DFT results

Calculations on tetragonal Pt$_2$NCl (space group P$\bar{4}$m2) (+1.6% (001) biaxial strain, out-of-plane dimension fixed) with PBEsol yield an energy relative to the unstrained cell of 6.299 meV/atom and a mean in-plane stress, positive in tension of 4.278 GPa.
With SevenNet-0 (machine-learned potential), we obtain for NiAuIn (space group P3m1) an elastic constant C11 of 133.7 GPa, an elastic constant C12 of 117.6 GPa, an elastic constant C13 of 96.06 GPa, an elastic constant C33 of 107.8 GPa and an elastic constant C44 of 5.65 GPa.
Calculations on tetragonal HfZrO$_4$ (space group I4$_1$/a) (shear strain of +3% between the [110] and [001] directions) with LDA yield a computed smallest direct gap of 4.244 eV.
Calculations on PtNiSi2 (space group Pmc21) (-3.6% uniaxial strain along [010]) with PBEsol yield a lattice constant a of 3.517 Å, a lattice constant b of 5.569 Å, a lattice constant c of 5.379 Å, a density of 9.770 g/cm³, a mean distance to the nearest neighbour of 2.300 Å and a shortest distance from Ni to its first shell of neighbours of 2.266 Å.
With PBE, we obtain for monoclinic ZrTi$_3$Si$_4$ (space group Cc) ((001)-plane biaxial strain: +1.5%) a density of states within about 0.4 eV of the Fermi level of 0.428 states/eV per atom, an energy relative to the unstrained cell of 6.482 meV/atom and a mean in-plane stress, positive in tension of 4.278 GPa.
With PBEsol, we obtain for CsCl-type RuSi (space group Pm$\bar{3}$m) a density of states within about 0.2 eV of the Fermi level of 0.118 states/eV per atom.
Calculations on hexagonal W$_6$CdPbSe$_6$ (space group P$\bar{6}$) with LAK (remark: doubtful: it includes the strain energy of another functional's geometry) yield an energy of formation of -0.21 eV per atom.
Calculations on a nanosheet of HfNI with HSE06@PBE yield a computed smallest direct gap of 3.026 eV.
With PBE, we obtain for trigonal CsAg$_3$O$_2$ (space group P$\bar{3}$m1) a mean electron mass of 1.28 electron masses.
With PBE, we obtain for monoclinic In$_6$Al$_2$N$_7$As (space group Cm) a volume of 15.9 Å³ per atom.
Calculations on monoclinic Sn$_2$OF$_2$ (space group C2/m) (uniaxial ε_[001] = -2.25%, ε$_⊥$ = 0) with rev-vdW-DF2 (remark: doubtful: the k-points may have missed a band edge, or a crossing of bands) yield a computed band gap of 2.40 eV.
With PBEsol, we obtain for cubic ZrCl (space group F$\bar{4}$3m) (remark: doubtful: it includes the strain energy of another functional's geometry) an energy of formation of -0.31 eV per atom. Measurements on ZrCl (R-3m) find a formation enthalpy of -63 kcal/mol (single crystal, 298.15 K).